Simulation summary

Ti5Si3 in P63/mcm, off-center N on Ti's site, the 4d Ti site by r²SCAN + defect scattering theory (remark: not checked against measurements; only the initial slope, as a whole at.% may add far less) => Tr(Δρ0)/(3c) (c → 0) 111 μΩ cm per at.%, specific residual resistivity along the a axis (dilute limit) 129 μΩ cm per at.%, dilute-limit defect resistivity per at.% for current along c 75.9 μΩ cm per at.%
bixbyite diindium trioxide, V_{In}, charge 0, spin 1/2, on the In site with 6 O at a mean 2.19 Å, about C2 symmetry, nucleus: In with 6 O at 2.10 to 2.31 Å, 4.47 Å from the atom with the most spin, mean of 2 alike by r²SCAN on HSE06 geometries (remark: the isotropic part lacks core polarization) => Fermi contact hyperfine parameter a of ¹¹⁵In -4.09 MHz, axial hyperfine parameter b for indium-115 (with A∥ = a + 2b) 0.13 MHz
zinc-blende SiGe in F-43m, N_{Si}, atomically ordered alloy, global-minimum geometry for each charge state q by HSE06 (remark: the same atoms are lower as another defect; not checked against measurements) => relaxation volume in charge state -1 with the Fermi level at the valence band maximum -17.9 Å^3, relaxation volume ΔV_rel of the -1 charge state, Fermi energy at the conduction band edge -15.1 Å^3, formation energy shift per percent of tensile biaxial (001) strain, q = -1, at EF = EV 123 meV/%, lowest slope of formation energy vs. tensile strain among defect orientations, uniaxial stress along [110], charge -1, Fermi level at the valence band maximum -10 meV/%, maximum strain derivative of the defect formation energy over orientations, uniaxial tension along [110], charge state -1, Fermi level at the VBM 128 meV/%
an isolated pair of neutral Be and Ti atoms, lowest electronic state found, the interaction energy over the bare nuclei's repulsion by scalar-relativistic r²SCAN (remark: not checked against measurements) => screening function at an interatomic distance of 0.07 Å 0.617, screening function at an interatomic distance of 0.1 Å 0.521, screening function at an interatomic distance of 0.125 Å 0.459, screening function at an interatomic distance of 0.15 Å 0.408, screening function at an interatomic distance of 0.2 Å 0.327, screening function at an interatomic distance of 0.25 Å 0.261
TiO2 (amorphous), reaction Ti-O + NH3 → Ti-NH2 + H-O of one molecule with one Ti-O bond, at a typical 2.02 Å bond making Ti–O–Ti angles of 109° and 129°, target Ti bonded to 6 O, leaving O to 3 Ti by transition-state theory on r²SCAN+rVV10 (remark: not checked against measurements; a learned potential made the glass; other bonds change too; the search is unsure in glasses with a metal; rough, as the saddle's unstable mode wasn't resolved; the attacked bond doesn't fully break; no tunnelling or back reaction) => log10(k/s⁻¹) at 400 °C, with the molecule already next to the bond 7.1, lg r at 400 °C (reaction frequency r per bond in s⁻¹, gas uptake equilibrated at 1 bar) -13.9, log10(k/s⁻¹) at 900 °C, with the molecule already next to the bond 9.8, lg r at 900 °C (reaction frequency r per bond in s⁻¹, gas uptake equilibrated at 1 bar) -6.0
amorphous WO3 slab with a surface OH density of 4.1 per nm², modeling the native oxide on tungsten, reaction [C2H3O2]* + Ru(tmm)(CO)3 → [C2H3O2]Ru(tmm)(CO)2* + CO (Ru(tmm)(CO)3 = tricarbonyl(trimethylenemethane)ruthenium) at a full inhibitor layer of acetic acid (bound by AcOH + OH* → C2H3O2* + H2O; 3.4 per nm²), less one molecule per cell,, cell footprint 1.46 nm² by r²SCAN+rVV10 (remark: an unconfirmed saddle; one patch of a glass that a learned potential made) => reacting Ru···O separation at the transition state 2.63 Å, reacting Ru···C separation at the transition state 2.76 Å
InGaZnO4 in P2/m, S on O's site, with its cations ordered, on the O site with 2 Ga + 2 Zn neighbours at a mean 2.03 Å, net spin 0 μB at charge +2 and 1 μB at charge +1, in a metastable form at charge +2 by DD-r²SCAN (remark: one charge is never the lowest (negative U); a lower electronic state was found; such values missed their lab check) => energy released on relaxing charge state +2 from the equilibrium geometry of charge state +1 to its own 1.96 eV
amorphous InGaO_x (In/Ga = 1/5), O atom (bonded to 1 In and 2 Ga at 1.84 to 2.39 Å), non-defective cell, melt-quench realization 2 by LAK on r²SCAN geometries (remark: such values missed their lab check; a learned potential made the glass) => C_Q (e²qQ/h) of ¹⁷O 5.38 MHz
the reaction SiF* → F* + Si* on Rh(211) by harmonic transition-state theory on rev-vdW-DF2 (remark: this method missed its lab check on barriers) => decadic logarithm of the forward rate coefficient in s⁻¹ at 200 °C -5.4, decadic logarithm of the forward rate coefficient in s⁻¹ at 300 °C -2.1, decadic logarithm of the forward rate coefficient in s⁻¹ at 400 °C 0.1, log10 of the reverse reaction rate per site in s⁻¹ at unit coverages and 300 °C 6.5
bulk t-PbTiO3 (P4mm), no applied stress by HSE06 on r²SCAN+rVV10 geometries (remark: not checked against measurements) => calculated VBM–CBM gap 2.94 eV
the aqueous reaction CH3C(O)OOH + Si(OH)3(CH3) → CH3COOH + Si(OH)3(OCH3), undissociated molecules at 1 mol/L in pure water, no explicit solvent by ωB97M-V/C-PCM//B3LYP-D4 (remark: checked against only a few measurements) => Gibbs free energy of reaction at 25 °C -330.2 kJ mol⁻¹
short-circuited TiN(111)/Al0.67Sc0.33N(0001)/TiN(111) capacitor with a wurtzite film and Ti-terminated electrodes, 8 cation planes thick, ordered alloy with zigzag chains of the rarer cation, rock-salt TiN strained to fit the film, abrupt single-domain model, with 2/3 N added for each outermost cation at its top interface, polarized toward the top interface by PBEsol with a finer k-mesh on r²SCAN+rVV10 geometries (remark: the same calculation in HSE06 missed its lab check; the electrode is strained by up to 5.6%) => conduction-band offset from the electrode Fermi level (P away from the interface) 0.44 eV, Schottky barrier for electrons ΦBn (P toward the contact) 1.47 eV, Schottky barrier for holes ΦBp (P away from the contact) 2.41 eV, hole Schottky barrier height with polarization pointing toward the interface 1.38 eV